a bilayer of MoSSe (S-Mo-Se from the bottom) on MoSSe (Se-Mo-S from the bottom) midway between AbA BcB and AbA CaC stacking, under a vertical pressure of 2 GPa, sites lettered from the bottom, anions in capitals / r2SCAN+rVV10 (remark: not checked against measurements) / ΔH relative to AbA BcB 27.50 meV per unit cell / interlayer spacing d (between the facing atomic planes) 2.962 angstrom